First-principles data

r²SCAN+D3(BJ) run on PtNiTe₄ (platinum nickel telluride) (No. 10) finished: volume = 23.7 Å³ per atom